Calculated properties

## WNb2Si6 [C222, #21]
r2SCAN+SOC results
density of states N(E) averaged over approximately EF ± 0.4 eV: 0.280 states/eV per atom

## Ga2Cu2Y [I4/mmm, #139], Y_Ga[0], 25 atoms per supercell
TM results
density of states N(E) averaged over approximately EF ± 0.4 eV: 0.500 states/eV per atom

## θ-CuAl2, Nb_Cu, x_Nb = 6.25%
vdW-DF2 results
density of states N(E) averaged over approximately EF ± 0.4 eV: 0.368 states/eV per atom

## Sn5GeSe6 [C2/m, #12], Sn_Se[0] (site 2 of 2), 36-atom supercell, referenced to the pure elements
GAM results
remark: doubtful: it includes the strain energy of another functional's geometry
defect formation energy: 1.73 eV

## InZnPd2 [P4/mmm, #123], Cd_In, on 1 of 8 sublattice sites
r2SCAN+D3(BJ) results
remark: doubtful: it includes the strain energy of another functional's geometry
energy of substitution: 0.04 eV

## Ru2ZnCa7O12 [R32, #155]
PBEsol results
remark: doubtful
density of states N(E) averaged over approximately EF ± 0.4 eV: 0.310 states/eV per atom

## K2NbCl6 [P-3m1], (0001) surface, 11.3 Å film
r2SCAN results
mean distance to the closest neighbouring atom: 2.619 Å
film thickness t from the outermost nuclear positions: 8.599 Å
smallest interatomic separation: 2.405 Å

## PdTiGe [P-6m2, #187]
WC results
density of states N(E) averaged over approximately EF ± 0.4 eV: 0.632 states/eV per atom

## CrTl2AgCl6 [C2/m, #12], In_Tl, on 1 of 8 sublattice sites
GW (G0W0@r2SCAN) results
computed max. energy gap near EF: 3.308 eV
computed HOMO-LUMO energy gap ΔEHL: 3.308 eV

## eta2-CuAl, V_Cu[0] (site 1 of 3), supercell size: 30 atoms, chemical potential limit: Al-rich
r2SCAN results
defect formation energy: 0.69 eV

## rubidium metaphosphate (RbPO3) [P2_1/c, #14], (100) surface, thickness t = 11.9 Å
PBEsol+D3(BJ) results
electron affinity (EA): 1.21 eV

## KHS [Pmc21], Se substituting for S (site 2 of 2), 1 in 8
PBEsol results
energy of substitution: 0.36 eV